Within rev-vdW-DF2, the band of the bend of OH bonded to Si (the 2nd highest in wavenumber of 3 such; one mode per cell) at the reacting site after the step O-H* + Si(nPr)(OMe)3 → O-Si(OMe)3* + C3H8 on (101)-oriented alpha-cristobalite SiO2 with 4.9 Q3 Si-OH surface sites per nm² (1.6 nm² cell) (remark: not checked against measurements; the product may have lower forms) is found to have an infrared intensity (per cell, field normal to the surface) of 2.7 km/mol.

N on O's site next to N on O's site in rhombohedral LaAlO3 [R-3c] (in its lowest form at each charge) was studied in HSE06 (remark: rough, as the host's stress is far from linear; depends on the cell's size; not checked against measurements), where its relaxation volume (charge +4, Fermi level at the valence band top) equals 19.9 Å³, its relaxation volume (charge +4, Fermi level at the conduction band bottom) equals 14.1 Å³, its slope of the formation energy with tensile biaxial strain in the (001) plane (charge +4, Fermi level at the valence band top) equals -265 meV/%, its slope of the formation energy with tensile strain under uniaxial stress along [100] (charge +4, Fermi level at the valence band top, minimum over orientations) equals -92 meV/% and its slope of the formation energy with tensile strain under uniaxial stress along [100] (charge +4, Fermi level at the valence band top, maximum over orientations) equals -15 meV/%.